F6 La1 V1 (space group R-3); r2SCAN+rVV10 (remark: the magnetic order is undecided); maximum local moment m_max: 1.50 μ_B; saturation magnetization: 0.25 T; FM stabilisation energy against the most favourable competing order: 0.0 meV per magnetic atom